DFT results

crystal; symmetry; case; theory; remark; effective mass of electrons [m₀]; measured
beta-gallium(III) nitride; -; -1.6% uniaxial deformation along [110]; PBEsol; -; 0.16; unstrained GaN (zincblende, F-43m): electron mass = 0.15 m_e (band edge)
O9 Pb3 Ti2 Zr1; P4/mmm; external pressure of 1.5 GPa; PBEsol; -; 0.71; -
CuAu-ordered copper gallium disulfide; -; -; WC; -; 0.13; CuGaS2 (I-42d): electron mass = 0.13 m_e (phase-shift-difference)
Br8 C6 O4; P1̄; external pressure of 3 GPa; r2SCAN+D4; -; 4.02; -
LiRhSe2; R-3m; -; v2-sregTM; doubtful; 0.64; -
As2 C2 F12 N2 Te4; P2₁/c; external pressure of 2 GPa; LDA; -; 1.54; -
F1 K3 S1; Pm3̄m; -; r²SCAN; -; 0.35; -
Br1 C1 N1; Pmmn; external pressure of 1.5 GPa; LAK; -; 0.77; -
Ga2 N5 Sc3; I4̄m2; (001) biaxial strain, ε = -1.2%; mBJ; -; 1.18; -
Sn4H8N2S2; C2/c; -; rVV10; -; 0.62; -
As1 Mg1 Na1 O4; I4̄; -; TM; -; 0.46; -
Ba1 K2 O7 Ta2; I4/mmm; -; HLE17; -; 0.51; -
F; R-3m; at 6 GPa; r2SCAN+D3(BJ); doubtful: two programs disagree under rVV10; 1.20; -
In6WO12; R-3; +5.4% shear strain between [1-100] and [0001]; r²SCAN; -; 0.27; -
C₂₂H₂₄S₂; P1̄; external pressure of 1.5 GPa; r2SCAN+D4; doubtful; 4.39; -
Al4 As2 N1 P1; P4̄m2; -; r²SCAN; doubtful; 0.27; -
In2B3N5; I-4m2; -; PBEsol; -; 0.18; -
CsBiSSe; R3m; +1.6% biaxial strain in the (0001) plane, other dimensions held; HSE06; -; 0.22; -
monoclinic Ba₂BiTaO₆; -; (010) biaxial strain, ε = +1.5%; HLE16; doubtful; 0.62; -
B1 Be2 F2 K1 O3; R32; -; r²SCAN; -; 0.58; -
Ca1 N6; Fddd; (100) biaxial strain, ε = -2.4%; LMBJ; -; 1.10; -
Cd3 S1 Te2; Imm2; fixed Hg₃STe₂ cell; PBEsol; -; 0.06; -
CaZnO2; Pmmn; -; revTPSS; -; 0.29; -
C10H4F2O2S; Pnma; at 6 GPa; r2SCAN+rVV10; doubtful: the result may have an error that comes from the set-up or the analysis; 2.21; -